According to r2SCAN + SOC, holes in Cd2OS (Cmc21) (remark: The undoped crystal's own electrons and holes change the coefficient by 10 μV/K or more up to 10¹⁸ per cm³ at 600 K and up to 10¹⁹ at 900 K, and the second set's often at heavier doping and lower temperature too. Those values, of which some even have their sign reversed, hang on the gap, and on giving electrons and holes the same relaxation time. r2SCAN usually makes a gap too narrow. HSE06 gives these bands a gap of 1.06 eV) has a peak τ-scaled power factor σS²/τ at room temperature of 25 ×10¹⁰ W/(m K² s), a peak τ-scaled power factor σS²/τ at 600 K of 53 ×10¹⁰ W/(m K² s) and a peak τ-scaled power factor σS²/τ at 900 K of 72 ×10¹⁰ W/(m K² s).

According to r2SCAN + SOC, hole carriers in AgPtF5 (No. 15) (remark: The undoped crystal's own electrons and holes change the coefficient by 10 μV/K or more up to 10²⁰ per cm³ at 600 K and up to 10²¹ at 900 K, and the second set's often at heavier doping and lower temperature too. Those values, of which some even have their sign reversed, hang on the gap, and on giving electrons and holes the same relaxation time. r2SCAN usually makes a gap too narrow. HSE06 gives these bands a gap of 1.82 eV; The holes are so heavy that they may hop rather than move in bands, which the calculation assumes) has a peak τ-scaled power factor σS²/τ at room temperature of 7.2 ×10¹⁰ W/(m K² s), a peak τ-scaled power factor σS²/τ at 600 K of 6.5 ×10¹⁰ W/(m K² s) and a peak τ-scaled power factor σS²/τ at 900 K of 3.8 ×10¹⁰ W/(m K² s).

At the r2SCAN + SOC level, hole carriers in Cs2Li2TiO4 (No. 2) (remark: The holes are so heavy that they may hop rather than move in bands, which the calculation assumes) shows a peak τ-scaled power factor σS²/τ at room temperature of 7.3 ×10¹⁰ W/(m K² s), a peak τ-scaled power factor σS²/τ at 600 K of 9.0 ×10¹⁰ W/(m K² s) and a peak τ-scaled power factor σS²/τ at 900 K of 9.7 ×10¹⁰ W/(m K² s).

According to r2SCAN + SOC, electrons in Nd4Cu2O7 (C2/m) has a peak τ-scaled power factor σS²/τ at room temperature of 5.4 ×10¹⁰ W/(m K² s), a peak τ-scaled power factor σS²/τ at 600 K of 14 ×10¹⁰ W/(m K² s) and a peak τ-scaled power factor σS²/τ at 900 K of 25 ×10¹⁰ W/(m K² s).

According to HSE06 + SOC, electrons in AuSn2As3 (Cc) has a maximum S²σ/τ at 900 K for abs(S) ≥ 100 μV/K of 49 ×10¹⁰ W/(m K² s).

According to HSE06 + SOC, electron carriers in Ba3YIrO6 (No. 167) has a maximum S²σ/τ at room temperature for abs(S) ≥ 100 μV/K of 15 ×10¹⁰ W/(m K² s).

According to HSE06 + SOC, electron carriers in Sr2BiV3O11 (No. 2) (remark: The electrons are so heavy that they may hop rather than move in bands, which the calculation assumes) has a peak τ-scaled power factor σS²/τ at room temperature of 9.9 ×10¹⁰ W/(m K² s), a peak τ-scaled power factor σS²/τ at 600 K of 13 ×10¹⁰ W/(m K² s) and a peak τ-scaled power factor σS²/τ at 900 K of 12 ×10¹⁰ W/(m K² s).

At the HSE06 + SOC level, electrons in ZnBeSe2 (Cm) shows a peak τ-scaled power factor σS²/τ at room temperature of 11 ×10¹⁰ W/(m K² s), a peak τ-scaled power factor σS²/τ at 600 K of 32 ×10¹⁰ W/(m K² s) and a peak τ-scaled power factor σS²/τ at 900 K of 56 ×10¹⁰ W/(m K² s).